Calculated properties

| crystal | case | functional | remark | result |
|---|---|---|---|---|
| H interstitial in low-density amorphous InGaZnO4 (5.53 g/cm³) | 168-atom sample no. 2, Fermi level at the conduction band minimum, against ½H2 | DFT-HSE06 | a learned potential made the glass; not checked against measurements; includes a lasting rearrangement of the glass | E_form at the most stable site (OH beside 2 trapped e⁻, q = -1) 0.15 eV |
| amorphous 2:1:2 indium-gallium-zinc oxide | O atom (bonded to 1 In and 2 Zn; 3.52 Å from the defect) at an O vacancy holding one H (charge +1; as H on metal; the missing O was bonded to 1 In, 1 Ga and 1 Zn; nearest metals Ga at 1.6 Å, Zn at 2.0 Å, In at 2.4 Å, Zn at 3.5 Å and Zn at 3.7 Å) | LAK on r²SCAN geometries | such values missed their lab check; a learned potential made the glass | NQCC C_Q for ¹⁷O 3.42 MHz |